compound & system & method & remark & result \\
\hline
clean GaAs(110) surface & reaction GaCl(g) → GaCl* (adsorption of a growth species), 1.35 nm² surface cell & rev-vdW-DF2//r²SCAN+rVV10 & not checked against measurements & adsorption energy E_ads (negative if bound) -0.84 eV \\
one N2 molecule on free-standing graphene with a 16-atom hole (four rings, fused as in pyrene) whose 10 rim atoms are replaced by O & - & r²SCAN+rVV10 & r2SCAN+rVV10 missed its lab check on the few such cases measured & Ead at the equilibrium physisorption distance (negative means bound) -0.113 eV \\
1H-MoS2 monolayer (free-standing) with two nearest-possible S vacancies on opposite faces, plus one Ar atom & - & rev-vdW-DF2 on r²SCAN+rVV10 geometries & r2SCAN+rVV10 missed its lab check on the few such cases measured & Ead at the equilibrium physisorption distance (negative means bound) -0.132 eV \\
clean InSb(110) surface & reaction GaCl(g) → GaCl* (adsorption of a growth species), 1.80 nm² surface cell & HSE06-D3(BJ)//r²SCAN+rVV10 & not checked against measurements & adsorption energy E_ads (negative if bound) -1.35 eV \\
H/Mo(111) & H at its most stable site, 1.9 atoms/nm² & BEEF-vdW on rescaled rev-vdW-DF2 geometries & the same calculation in rev-vdW-DF2 missed its lab check on pure metals & Ead of H with μ_H = ½ E(H2) (gas-phase molecule, Ead < 0 exothermic) -0.47 eV \\
clean GaP(110) surface & reaction As4(g) → As4* (adsorption of a growth species), 1.25 nm² supercell & RPBE//r²SCAN+rVV10 & not checked against measurements & adsorption energy (negative if bound) 0.19 eV \\
lone HCl molecule on free-standing monolayer h-BN with a 10-atom double-hexagon pore, one H bonded to each of its 8 edge atoms & the relaxed defect's faces differ, one named the top side & r²SCAN+rVV10 & r2SCAN+rVV10 missed its lab check on the few such cases measured & adsorption energy (in its physisorption well on the upper side on the way in, negative if bound) -0.240 eV; barrier to pass through the sheet from its deepest physisorption well 0.43 eV \\
one H2 molecule on free-standing monolayer 1H-MoSe2 with one Se vacancy in the upper face & - & r²SCAN+rVV10 & r2SCAN+rVV10 missed its lab check on the few such cases measured; the molecule can also react with the sheet & E_ads,phys (upper side, < 0 if bound) -0.072 eV \\